tetragonal LaRhGa<sub>4</sub>Ge<sub>2</sub> (space group #123)
functional: linear response in PBEsol
electron-phonon coupling λ: 0.59